[r²SCAN] tetragonal BaIn₄Sn₃ [No. 123]: states at Fermi level with spin-orbit coupling = 0.32 per eV per atom